First-principles data

compound	case	functional	remark	contribution of the assigned motion to the band [%]
α-cristobalite SiO2(101) with 4.9 single silanols per nm²	band of the torsion of CH3 bonded to C (mixed with the skeletal bend at N bonded to two C and Si; rock of CH3 bonded to C; one mode per cell) at the reacting site after the step O-SiMe3* + SiH2(NEt2)2 → O-SiH2(NEt2)* + SiMe3(NEt2) (earlier: SiMe3(NMe2) binds at O-H and loses NMe2 as HNMe2), 1.6 nm² cell	r²SCAN+rVV10	the product may have lower forms; less sure, as it couples to atoms that were held	36